DFT results

Crystal; System; Functional; Remark; log10 of the net rate per site in s⁻¹ at 150 °C, ignoring competing reactions; log10 of the net rate per site in s⁻¹ at 250 °C, ignoring competing reactions; log10 of the net rate per site in s⁻¹ at 350 °C, ignoring competing reactions
a-HfO2 (6.7 OH/nm²); "reaction [C5H13O2Si]* + Hf(MeCp)2Me(OMe) → Me* + [C5H13O2Si]Hf(MeCp)2(OMe)* (Hf(MeCp)2Me(OMe) = methoxo(methyl)bis(methylcyclopentadienyl)hafnium) at a full inhibitor layer of trimethoxy(propyl)silane (bound by Si(nPr)(OMe)3 + H* → SiC5H13O2* + CH4O; 2.5 per nm²), supercell area 1.19 nm², p_gas = 10 Pa"; transition-state theory on optB88-vdW//r2SCAN+rVV10; "not checked against measurements; from a constrained structure, not a true saddle; one patch of a glass that a learned potential made; the final products' energy is unknown; with estimated vibrations"; -32.6; -27.1; -23.4
a-Si3N4 with 4.3 NH2/nm² and 4.3 NH/nm²; "reaction [C2H2N3]* + Ru(EtCp)2 → EtCp* + [C2H2N3]Ru(EtCp) (Ru(EtCp)2 = bis(ethylcyclopentadienyl)ruthenium) at a full inhibitor layer of 1,2,4-triazole (bound by triazole + NH2* → C2H2N3* + NH3; 3.4 per nm²), less one molecule per cell,, supercell area 1.16 nm², p_gas = 10 Pa"; transition-state theory on ωB97M-V//r2SCAN+rVV10; "not checked against measurements; from a constrained structure, not a true saddle; its edge-sharing tetrahedra may be unusually reactive; one patch of a glass that a learned potential made; the final products' energy is unknown; the slab has a lower form; with estimated vibrations"; -58.0; -46.8; -39.5